First-principles data

formula	symmetry	system	theory	remark	result
Sn4S5Se2Te	P3m1	-	HSE06+D3(BJ)	doubtful: it includes the strain energy of another functional's geometry	energy of formation -0.45 eV per atom
Y<sub>2</sub>Ti<sub>6</sub>N	P-3m1, #164	under an applied pressure of 4.5 GPa	DFT-HSE06	-	calculated band gap 0.00 eV
Cd<sub>2</sub>MgTe<sub>3</sub>	C2, #5	-	HISS+SOC	-	calculated band gap 1.70 eV
GaBN2	P-6m2	-	GW (G₀W₀@r2SCAN)	-	calculated band gap 3.05 eV